Computed values

crystal	symmetry	case	functional	result
AgIn5Ni2Pd2	P3m1	-	DFT-PBEsol	cell volume per atom 18 Å³/atom
C7Si6Sn	R3	neutral carbon self-interstitial, 28 atoms per supercell	DFT-HSE06	calculated largest gap near EF 1.026 eV; calculated highest occupied to lowest unoccupied eigenvalue gap 0.795 eV; total magnetic moment per cell 2 Bohr magnetons; maximum local spin moment 0.305 Bohr magnetons